DFT results

Task: estimate the DD-PBE0 on HSE06 geometries result for an Al–Be defect pair (Al_C–Be_C) in C in Fd-3m (charge +1, spin 1, about C3v symmetry, nucleus: C with 3 C at 1.50 to 1.52 Å and 1 Al at 1.96 Å, with the most spin, mean of 3 alike).
Answer: carbon-13 contact hyperfine coupling 32.3 MHz, b(¹³C) (where A∥ = a + 2b) 18.0 MHz and N↑ − N↓ in the atom's Voronoi cell 0.308 electrons

Q: What does r²SCAN ΔSCF on r²SCAN+rVV10 geometries give for a C atom (in C4H12NSi; bonded to 3 H and C; one of 2 alike) of the adsorbed product of the step O-H* + SiH2(NEt2)2 → O-SiH2(NEt2)* + HNEt2 on chlorinated α-Al2O3(0001), with 5.1 terminal Cl and 5.1 bridging OH per nm² (coverage 0.73 per nm²) (remark: not checked against measurements; the product may have lower forms)?
A: The carbon 1s binding-energy shift relative to gas-phase SiH2[N(C2H5)2]2 C bonded to 3 H and C is 0.40 eV, the initial-state part of the C 1s shift (relative to C bonded to 3 H and C in gaseous SiH2(NEt2)2) is 1.20 eV and the final-state (screening) part of the C 1s shift (relative to C bonded to 3 H and C in gaseous SiH2(NEt2)2) is -0.80 eV.

Task: estimate the HSE06 on r²SCAN+rVV10 geometries result for In:HfO2 in the antipolar Pbca phase, 6.25 cation% In, with compensating V_O on 1.56% of O sites (clamped to the polar phase's (001) plane at +2% biaxial strain, in its own lowest orientation, one quasi-random Hf30In2O63 cell) (remark: not checked against measurements).
Answer: highest occupied electronic level measured from that of the polar Pca2_1 film, with energies lined up at the anions -0.04 eV and conduction band edge relative to that of the polar Pca21 film, with levels aligned at the anions 0.12 eV

Q: What does r2SCAN meta-GGA give for a Zn atom (bonded to 4 O; to 5 O without the defect; 3.85 Å from the defect) at an O vacancy (charge +2; the missing O was bonded to 1 In and 2 Ga; nearest metals Ga at 2.2 Å, In at 2.2 Å, Ga at 2.8 Å, Zn at 3.0 Å and In at 3.1 Å) in amorphous phase of In-Ga-Zn-O with 2:3:1 cation stoichiometry (remark: such values missed their lab check; a learned potential made the glass)?
A: The ⁶⁷Zn NMR quadrupolar coupling parameter C_Q is 26.7 MHz and the ηQ is 0.63.

Task: estimate the ωB97X-D3(BJ) result for the gas-phase protolysis Pt(MeCp)(CH3)3 + (CH3)2NNH2 → Pt(CH3N(CH3)NH)(MeCp)(CH3)2 + CH4.
Answer: 298 K reaction entropy at 1 bar -56.3 J/(mol K) and zero-point energy correction to the reaction enthalpy -4.5 kJ mol⁻¹

Task: estimate the rev-vdW-DF2 with HSE06 band edges result for interstitial N in rhombohedral LaAlO3 in R-3c (with the pure elements as reservoirs) (remark: a lower state may be missing; not checked against measurements).
Answer: energy of defect formation with the Fermi level at the gap centre 5.51 eV and thermodynamically stable charge state at EF = E_VBM + Eg/2 -1 e

Q: What does LDA on PBEsol geometries give for randomly distributed Ir_Mo substitutional defects in Mo in Im-3m (3.0 per 100 lattice sites)?
A: The density of states at the Fermi level is 0.69 states/(eV atom).

Q: What does r²SCAN+rVV10 give for the reaction Si-O + HBr → Si-Br + H-O of one molecule with one Si-O bond in amorphous HfSiO4 (at one 1.6 Å bond picked for a low transition state and for a low product, with the attacked Si bonded to 4 O, and the leaving O to 2 Si at an angle of 130° to the bond, in the product) (remark: a learned potential made the glass; the attacked bond doesn't fully break)?
A: The attacked-Si Bader charge is 3.15 e, the atoms-in-molecules (AIM) net charge of the leaving oxygen is -1.53 e, the net Bader charge on the reacting molecule's Br is -0.69 e and the net Bader charge on the transferring H is 0.66 e.